DFT results

Calculations on a Ga atom (bonded to 4 O; 2.48 Å from the defect) at an O vacancy (charge +2; the missing O was bonded to 3 In and 1 Ga; nearest metals In at 1.7 Å, Ga at 2.5 Å, In at 2.5 Å, In at 2.6 Å and Zn at 3.0 Å) in amorphous InGaZnO4 of low density (5.53 g/cm³) with HSE06 on r²SCAN geometries (remark: such values missed their lab check; a learned potential made the glass; includes a lasting rearrangement of the glass) yield a ⁷¹Ga quadrupolar coupling constant C_Q of 20.6 MHz.